First-principles data

tetragonal MnPd2Zn [I4/mmm] by r2SCAN → Bader volume averaged over Mn sites 10.9 Å³, Bader volume averaged over Pd sites 17.3 Å³, Bader volume averaged over Zn sites 11.8 Å³
triclinic C16H18Cs2N4O12V2 [P-1] by r2SCAN+rVV10 → Bader volume averaged over Cs sites 35.1 Å³, Bader volume averaged over V sites 7.5 Å³, Bader volume averaged over C sites 9.7 Å³, Bader volume averaged over O sites 17.4 Å³, Bader volume averaged over N sites 13.3 Å³, Bader volume averaged over H sites 4.3 Å³
orthorhombic ordered Ta0.25Nb0.75Mo2 [Immm] by r2SCAN → Bader volume averaged over Ta sites 15.7 Å³, Bader volume averaged over Nb sites 14.8 Å³, Bader volume averaged over Mo sites 17.0 Å³
orthorhombic Rh2Al [Cmcm] by r2SCAN → Bader volume averaged over Rh sites 17.9 Å³, Bader volume averaged over Al sites 4.7 Å³
orthorhombic Sc3As2 [Pnma] by r2SCAN → Bader volume averaged over Sc sites 13.4 Å³, Bader volume averaged over As sites 31.1 Å³
rhombohedral Na3Tl3MnI8 [R-3m] by r2SCAN+U+rVV10 → Bader volume averaged over Na sites 10.2 Å³, Bader volume averaged over Tl sites 33.7 Å³, Bader volume averaged over Mn sites 14.3 Å³, Bader volume averaged over I sites 51.1 Å³
monoclinic C14H8N6O2 [P2_1/c] by r2SCAN+rVV10 → Bader volume averaged over C sites 9.0 Å³, Bader volume averaged over H sites 6.0 Å³, Bader volume averaged over O sites 13.2 Å³, Bader volume averaged over N sites 15.0 Å³
monoclinic La2RhIr [P2_1/m] by r2SCAN → Bader volume averaged over La sites 21.7 Å³, Bader volume averaged over Rh sites 24.4 Å³, Bader volume averaged over Ir sites 27.1 Å³